First-principles data

HISS gives the (110) facet of NiRuSc₂ (space group Fm-3m) (6.7 Å film) (remark: doubtful: it includes the strain energy of another functional's geometry) an E_surf of 1.96 J m-2.
DFT-PBEsol gives the (110) facet of NbZr₂HfN₄ (space group P4/mmm) (6.7 Å film) an E_surf of 1.63 J m-2.
hybrid DFT (HSE06) gives the (100) facet of GaZn₃Cu (space group Cmcm) (6.4 Å film) (remark: doubtful: it includes the strain energy of another functional's geometry) an E_surf of 0.79 J m-2.
PET-OMat-S (machine-learned potential) predicts that the (110) facet of NiFe₂Mn (space group P4mm) (5.2 Å film) has an E_surf of 2.40 J m-2.
MACE-MPA-0 (machine-learned potential) predicts that the (100) surface of Fe3Ni2 (space group Pmna) (8.0 Å film) has an E_surf of 2.21 J m-2.
DFT-PBEsol gives the (110) facet of Zn₂PdTi (space group F-43m) (10.8 Å film) an E_surf of 1.74 J m-2.
DFT-PBEsol predicts that the (101) facet of NiCo₂ (space group I4₁/amd) (10.3 Å film) has an E_surf of 3.02 J m-2.
PET-OMat-S (machine-learned potential) predicts that the (101) facet of PdCo₂Fe₃ (space group P4/mmm) (10.4 Å film) has an E_surf of 2.17 J m-2.
DFT (r2SCAN) gives the (110) facet of Ag₅Au (space group P4/mmm) (8.1 Å film) an E_surf of 1.04 J m-2.
PET-OMat-S (machine-learned potential) gives the (010) facet of SnPb₃Se₂Te₂ (space group Cm) (8.8 Å film) an E_surf of 0.19 J m-2.
DFT (LDA) gives the (100) surface of Ca2AlF8 (space group C2/m) (8.8 Å film) an E_surf of 0.75 J m-2.
DFT (r2SCAN) gives the (010) facet of Sc₄N₂Se₃ (space group C2/m) (5.5 Å film) an E_surf of 1.25 J m-2.
hybrid DFT (HSE06) gives the (010) facet of TiZrGe₂O₈ (space group Cmm2) (9.8 Å film) an E_surf of 0.88 J m-2.
AM05 gives the (11-20) facet of ScKSeTe (space group R3m) (8.2 Å film) (remark: doubtful: it includes the strain energy of another functional's geometry) an E_surf of 0.39 J m-2.
EAM (force field) predicts that the (110) facet of Ni₃PtCo (space group I4mm) (7.3 Å film) has an E_surf of 2.18 J m-2.
DFT (LDA) gives the (100) surface of BaMgPt2Al (space group I-4m2) (6.4 Å film) (remark: doubtful: it includes the strain energy of another functional's geometry) an E_surf of 1.27 J m-2.